Calculations on one hydrogen atom incorporated on the aluminum sublattice of RhAl at 2.2 Å below the Al/Rh-terminated (110) face (H sitting off-center within the vacancy, E_f of the vacancy included) with rev-vdW-DF2 (remark: this method missed its lab check on pure metals) yield a substitution energy of H for Al, H from gaseous ½ H2, Al returned to solid Al of 2.85 eV and an energy of segregation from the corresponding site 4.3 Å deep to this site (negative if favorable) of 0.01 eV.
Calculations on one nickel atom incorporated on the silicon sublattice of TiSi at 5.0 Å below the Si/Ti-terminated (210) face (b < c < a setting) with BEEF-vdW on rescaled rev-vdW-DF2 geometries (remark: the same calculation in rev-vdW-DF2 missed its lab check on pure metals) yield a Ni-for-Si replacement energy (reference states: ferromagnetic solid for Ni, elemental solid for Si) of 0.91 eV.
Calculations on substitutional rhenium on an tantalum site in a-Ir45Ta55 (site-averaged) with RPBE on r²SCAN geometries (remark: not checked against measurements; a learned potential made the glass; only 2 sites gave a value) yield a formation energy of the substitutional atom, bulk Re and Ta references of -0.01 eV.
Calculations on a single Rh-for-W substitution 5.1 Å under the terminating Si plane of tetragonal WSi2(112) with RPBE on rescaled rev-vdW-DF2 geometries (remark: the same calculation in rev-vdW-DF2 missed its lab check on pure metals) yield a Rh-for-W substitution energy vs. solid rhodium and tungsten of 0.04 eV.
Calculations on one B atom filling a single Al vacancy in the top atomic layer of the Al-terminated (100) facet of NiAl with r²SCAN+rVV10 on rescaled rev-vdW-DF2 geometries (remark: the same calculation in rev-vdW-DF2 missed its lab check on pure metals; the clean slab may be magnetic) yield an E_form(B_Al) with respect to BH3(g) − 3/2 H2(g) and solid Al of 0.00 eV.
Calculations on C49-TiSi2(021), Si-terminated, with one Si at 0.3 Å depth replaced by Ag (b the longest axis and a the shortest) with rev-vdW-DF2 (remark: this method missed its lab check on pure metals; the real surface would probably be partly covered by its own adatoms) yield an Ag-for-Si substitution energy vs. solid silver and silicon of 0.45 eV and an energy of segregation from the corresponding site 5.1 Å deep to this site (negative if favorable) of -0.86 eV.
With PBEsol on r²SCAN geometries, we obtain for In on W's site in amorphous W50Si20N30 (mean over sites) (remark: not checked against measurements; a learned potential made the glass; the glass settled further at some sites) a formation energy of the substitutional atom, bulk In and W references of 2.07 eV.
With RPBE on rescaled rev-vdW-DF2 geometries, we obtain for S in place of one Mo atom 2.4 Å below the Si-terminated hexagonal MoSi2(10-11) surface (S relaxes off the site) (remark: the same calculation in rev-vdW-DF2 missed its lab check on pure metals; metastable, as a structure with a displaced host atom lies over 1 eV lower) a substitution energy ΔE_sub (S reservoir: H2S gas minus H2, Mo reservoir: solid Mo) of 4.08 eV and an energy of segregation from the corresponding site 4.6 Å deep to this site (negative if favorable) of -0.31 eV.
With r²SCAN+rVV10 on rescaled rev-vdW-DF2 geometries, we obtain for substitutional Mg at a lattice site 3.9 Å below the stepped Ru(10-15) surface (remark: the same calculation in rev-vdW-DF2 missed its lab check on pure metals) a Mg-for-Ru substitution energy vs. solid magnesium and ruthenium of 0.48 eV.
With r²SCAN+rVV10 on rescaled rev-vdW-DF2 geometries, we obtain for H in place of one Cu atom in the top plane of the Cu(100) surface (H sits at the side of the vacancy, whose formation is included) (remark: the same calculation in rev-vdW-DF2 missed its lab check on pure metals) a substitution energy of H for Cu, H from gaseous ½ H2, Cu returned to solid Cu of 0.25 eV and an energy of segregation from the corresponding site 5.4 Å deep to this site (negative if favorable) of -1.07 eV.
Calculations on V-for-Ta substitution in amorphous Ta39Al14N47 (site-averaged) with RPBE on r²SCAN geometries (remark: not checked against measurements; a learned potential made the glass) yield a formation energy of the substitutional atom, bulk V and Ta references of 0.23 eV.
With r²SCAN+rVV10 on rescaled rev-vdW-DF2 geometries, we obtain for Mg in place of one Ni atom 0.1 Å below the Ni/Si-terminated NiSi(010) surface (axes b < a < c) (remark: the same calculation in rev-vdW-DF2 missed its lab check on pure metals; metastable, as a structure with a displaced host atom lies lower) a Mg-for-Ni substitutional energy E_subst (reference states: pure solid Mg, pure ferromagnetic solid Ni) of 0.01 eV and an energy of segregation from the corresponding site 5.0 Å deep to this site (negative if favorable) of -2.70 eV.
With BEEF-vdW on rescaled rev-vdW-DF2 geometries, we obtain for Zr_Rh in the outermost atomic layer of Rh(100) (remark: the same calculation in rev-vdW-DF2 missed its lab check on pure metals) a Zr-for-Rh substitution energy vs. solid zirconium and rhodium of -2.40 eV and an energy of segregation from the corresponding site 3.7 Å deep to this site (negative if favorable) of -0.32 eV.
With BEEF-vdW on rescaled rev-vdW-DF2 geometries, we obtain for one scandium atom incorporated on the tantalum sublattice of TaSi2 at 3.3 Å below the silicon-terminated (10-12) face (remark: the same calculation in rev-vdW-DF2 missed its lab check on pure metals) a Sc-for-Ta substitution energy vs. solid scandium and tantalum of 0.30 eV and an energy of segregation from the corresponding site 4.2 Å deep to this site (negative if favorable) of -0.18 eV.
Calculations on the N-terminated ε-TaN(10-11) surface with one N atom 0.8 Å below it replaced by Ta (off-site relaxation of Ta) with BEEF-vdW on rescaled rev-vdW-DF2 geometries (remark: the same calculation in rev-vdW-DF2 missed its lab check on pure metals) yield a defect formation energy of substitutional Ta at N site, referenced to elemental solid Ta and gaseous NH3 minus 3/2 H2 of 2.94 eV.
Calculations on Al-terminated γ-TiAl(110) with one Ti atom replaced by Pd at a depth of 4.2 Å (indexed on the four-atom unit cell) with RPBE on rescaled rev-vdW-DF2 geometries (remark: the same calculation in rev-vdW-DF2 missed its lab check on pure metals) yield a Pd-for-Ti substitution energy vs. solid palladium and titanium of -0.42 eV.